Computed values

gaseous AlF3(NHMe2) (name: (dimethylamine)trifluoroaluminium) was studied in binary-encounter-Bethe (BEB) theory on Hartree-Fock orbitals with an ωB97M-V threshold (remark: not checked against measurements), where its total EI cross section (200 eV) equals 10.2 Å², its total EI cross section (500 eV) equals 6.47 Å² and its total EI cross section (1000 eV) equals 4.05 Å². Within binary-encounter-Bethe (BEB) theory on Hartree-Fock orbitals with an ωB97M-V threshold, gaseous BF(OH)2 (name: fluorodihydroxyborane) (remark: not checked against measurements) is found to have a total EI cross section (200 eV) of 5.08 Å², a total EI cross section (500 eV) of 3.29 Å² and a total EI cross section (1000 eV) of 2.07 Å². Within binary-encounter-Bethe (BEB) theory on Hartree-Fock orbitals with an ωB97M-V threshold, gaseous ClO2F (name: fluorodioxochlorine) (remark: not checked against measurements) is found to have a total EI cross section (200 eV) of 5.15 Å², a total EI cross section (500 eV) of 3.35 Å² and a total EI cross section (1000 eV) of 2.12 Å². gaseous XeF3 (name: xenon trifluoride) was studied in binary-encounter-Bethe (BEB) theory on Hartree-Fock orbitals with an ωB97M-V threshold (remark: not checked against measurements; its ionization threshold is unsure), where its total EI cross section (200 eV) equals 6.05 Å², its total EI cross section (500 eV) equals 3.91 Å² and its total EI cross section (1000 eV) equals 2.47 Å².